Within G0W0@ωB97X-D3(BJ)//ωB97X-D3(BJ), gaseous Si(nPr)(OMe)3 (name: trimethoxy(propyl)silane) (remark: not checked against measurements) is found to have a binding energy of occupied level 20, counted from the highest, with levels of like energy grouped of 22.2 eV, a binding energy of occupied level 21, counted from the highest, with levels of like energy grouped of 22.8 eV, a binding energy of occupied level 22, counted from the highest, with levels of like energy grouped of 24.8 eV, a binding energy of occupied level 23, counted from the highest, with levels of like energy grouped of 30.9 eV and a binding energy of occupied level 24, counted from the highest, with levels of like energy grouped of 31.6 eV. Within r2SCAN, W at the coherent interface of Ir(111) with Ru(0001) (one solute atom per 0.77 nm², matched at 1:1 surface cells, rotated by 0°, Ru strained by 0.5% and 0.5%) (remark: not checked against measurements; an idealized interface, with no sites tried inside the Ru; the conductor would break within itself first) is found to have a free-surface segregation energy E_seg (substitutional site in bulk Ir → Ru fracture surface, negative if bound) of 2.89 eV. Within PBEsol on rescaled r²SCAN geometries, S trapped at a vacancy of W in WN (Pm-3m) (S next to 3 W and 3 N, host N displaced off the lattice sites, including the vacancy's formation, S taken from H2S with release of H2, removed W referred to the pure element) (remark: not checked against measurements) is found to have a solution energy without ZPE correction of 3.85 eV and a solution energy E_sol with r²SCAN ZPE of 3.79 eV. A surface O atom (bonded to 3 Ir, and to Al of the adsorbate; 0.1 Å above the adsorbate-free surface's top heavy atom) beside intact adsorbed AlMeCl2 on Ir(111) slab with a p(2×2) array of O adatoms in threefold fcc positions (¼ monolayer) (coverage 0.98 per nm²) was studied in r²SCAN ΔSCF on r²SCAN+rVV10 geometries (remark: its lab check passed, but had no case like this; at best metastable, as a reacted form is lower), where its BE(O 1s) relative to the Fermi edge with single-line experimental calibration equals 530.48 eV. Within RPBE//rev-vdW-DF2, Ni(CH2CHCH2)2* ⟶ Ni(CH2CHCH2)* + CH2CHCH2* on Al/Ni-terminated NiAl(110) with a CH3 areal density of 6.4 per nm² (0.94 nm² cell) (remark: the barrier may be far too high, as the path may not begin at the reactant's lowest pose; the layer rearranges into a higher form than its reference, and a lower one may exist; the reactant is unbound in this method, so this means little) is found to have a forward barrier Ea,fwd, referenced to the adsorbed reactant of 2.38 eV. Within r2SCAN, an O atom (bonded to 2 In and 2 Ga; 3.54 Å from the defect) at an O vacancy holding one H (charge -1; as H on metal; the missing O was bonded to 1 In, 1 Ga and 2 Zn; nearest metals Zn at 1.8 Å, Zn at 1.9 Å, Ga at 2.1 Å, In at 2.4 Å and In at 3.4 Å) in a-In–Ga–Zn–O with cation ratio In:Ga:Zn = 2:3:1 (remark: not checked against measurements; a learned potential made the glass; metals trap two of the electrons, and in HSE06 such forms are almost never as stable as charge +1; without the cell's charged background, about 0.2 eV higher per unit of positive charge; with the core hole its sign may differ) is found to have an O 1s XPS binding energy shift (initial-state approximation) referenced to the mean of all O sites in the defect-free film of -0.03 eV and a change in the atom's initial-state O 1s binding energy on introducing the defect of -0.06 eV. Within r²SCAN+rVV10//rev-vdW-DF2, RhCl(CO)2(ads) → RhCl(CO)(ads) + CO(ads) on B-covered Rh(211), initial B coverage 10.3 atoms nm⁻² (1.07 nm² cell) (remark: the same calculation in rev-vdW-DF2 missed its lab check on clean surfaces' barriers; the slab's lower magnetic state isn't used) is found to have a TS energy vs. gas-phase reactant of -4.30 eV and a ΔEa,app (covered − clean), with gas-phase reference states of 0.58 eV. Within optB88-vdW//rev-vdW-DF2, the reaction Mo((CH3)3CN)2(N(CH3)2)2* → Mo((CH3)3CN)2(N(CH3)2)* + N(CH3)2* on Si-terminated tetragonal MoSi2(112) precovered with 4.8 Cl per nm² (1.65 nm² cell) (remark: the same calculation in rev-vdW-DF2 missed its lab check on clean surfaces' barriers; the surface itself rearranges; the layer rearranges into a higher form than its reference, and a lower one may exist; the clean surface was searched harder than the layer; it binds differently on the clean surface) is found to have a ΔEa,app (covered − clean), with gas-phase reference states of 2.22 eV.